Calculated properties

[r2SCAN+rVV10] Ag2MgAsSe4 in I-4, no. 82: daylight transmittance of a 10 nm film = 61 %, hyperbolic window width = 0.20 eV, average interband dielectric loss factor ε″ over the 800–2500 nm band = 3.0
[DFT-r2SCAN] La2Cu3Ga4Ge in P-4m2, no. 115: Fermi-level density of states = 0.36 per eV per atom
[DFT-r2SCAN] Hf9Mo4Ni in P63/mmc, no. 194: cell volume per atom = 19.6 Å³ per atom
[r2SCAN+U] Sr5Ca3Mn3Ti5O24 in P1, no. 1: average Sr Bader charge = 1.62 e, average Ca Bader charge = 1.63 e, average Mn Bader charge = 2.02 e, average Ti Bader charge = 2.37 e, average O Bader charge = -1.29 e
[r2SCAN+rVV10] C5H8N2O5 in P-1, no. 2: n-type DOS effective mass = 10 m₀, effective conduction band density of states (300 K) = 8.2e+20 per cm³, energy of the next conduction band above the lowest one = 0.08 eV, effective mass (holes) = 6.5 m₀, hole DOS effective mass = 8.4 m₀, effective DOS Nv (T = 300 K) = 6.1e+20 per cm³
[r2SCAN+rVV10] BaScTe3 in C2/m: n-type DOS effective mass = 1.6 m₀, effective conduction band density of states (300 K) = 5.1e+19 per cm³, energy of the next conduction band above the lowest one = 0.17 eV, effective mass (holes) = 0.88 m₀, hole DOS effective mass = 2.3 m₀, effective DOS Nv (T = 300 K) = 8.5e+19 per cm³
[DFT-r2SCAN] PrNd2Pm3N6 in C2/m, no. 12: heat of formation = -1.61 eV per atom
[DFT-r2SCAN] ThIr2Ge2 in P4/nmm, no. 129: cell volume per atom = 18.4 Å³ per atom
[DFT-HSE06] C12H19NOZn in P-1: computed bandgap = 3.53 eV
[DFT-r2SCAN] Mg4PtGa3 in Pmm2, no. 25: L* (CIELAB colour) = 88, a* coordinate in CIELAB color space = 0.00, b* coordinate in CIELAB colour space = 5, CIELAB chroma = 5
[r2SCAN+rVV10] C36H34O4 in P-1, no. 2: heat of formation = -0.12 eV per atom
[DFT-r2SCAN] Nb3Mo3SnSi in R3, no. 146: Drude plasma energy ħΩ_p = 2.93 eV, vF,rms = 3.77 ×10⁵ m/s, ρ0 × λ = 22.3 ×10⁻¹⁶ Ω m², minimum plasma energy ħω_p = 2.92 eV, largest principal plasma frequency = 2.95 eV, resistivity × MFP along the best axis = 21.6 ×10⁻¹⁶ Ω m²
[DFT-r2SCAN] Ba2RhAgGa in P4/nmm, no. 129: 5d-projected local density of states at the Fermi level per eV per barium atom = 0.63, 4d-projected local density of states at the Fermi level per eV per rhodium atom = 0.25, 4d-projected local density of states at the Fermi level per eV per silver atom = 0.016, 4s-projected local density of states at the Fermi level per eV per gallium atom = 0.059, 4p-projected local density of states at the Fermi level per eV per gallium atom = 0.34
[DFT-HSE06] LiCa2NSe in P4/mmm, no. 123: computed Eg (direct) = 1.85 eV, computed fundamental gap including spin–orbit effects = 1.83 eV
[r2SCAN+rVV10] SnSbTeSe2 in P21/m, no. 11: 4p-projected local density of states at the Fermi level per eV per selenium atom = 0.33
[DFT-r2SCAN] WPt9In2 in P4/mmm, no. 123: mean Bader atomic volume of tungsten = 12.5 Å3, mean Bader atomic volume of platinum = 16.9 Å3, mean Bader atomic volume of indium = 13.0 Å3
[r2SCAN+U+rVV10] Cs4MnGe3Br12 in Im-3m, no. 229: η of the EFG at Ge = 0.00, magnitude of the Ge quadrupole coupling constant = 14.4 MHz, max. NQR freq. (Ge) = 2.39 MHz
[DFT-r2SCAN] CsNaSeF6 in P312, no. 149: average Cs Bader charge = 0.95 e, average Na Bader charge = 0.91 e, average Se Bader charge = 2.33 e, average F Bader charge = -0.70 e
[DFT-r2SCAN] Li2AgSn in F-43m, no. 216: stiffness matrix element C11 = 65.0 GPa, stiffness matrix element C12 = 45.7 GPa, stiffness matrix element C44 = 48.4 GPa
[DFT-r2SCAN] RhPd3Si4 in Pm, no. 6: 4d-projected local density of states at the Fermi level per eV per rhodium atom = 0.28, 4d-projected local density of states at the Fermi level per eV per palladium atom = 0.14, 3p-projected local density of states at the Fermi level per eV per silicon atom = 0.19
[DFT-r2SCAN] Ca8PdAu2 in C2/m, no. 12: real part of the dielectric function at 633 nm = -9.5, imaginary dielectric function ε2(633 nm) = 7.5
[DFT-r2SCAN] Sr2LaGa11O20 in Cm, no. 8: shortest Ga–O bond length = 1.81 Å, shortest La–O bond length = 2.33 Å, shortest Sr–O bond length = 2.44 Å
[DFT-r2SCAN] LaY2RhAl3Si2 in Amm2: bulk modulus B0 = 95 GPa
[DFT-r2SCAN] Ba2PtO4 in I41/acd, no. 142: shear modulus G = 33.1 GPa, Young's modulus (Y) = 90.6 GPa, Poisson's ratio = 0.37, density ρ = 8.06 g/cc, bulk modulus = 116 GPa, universal anisotropy = 4.1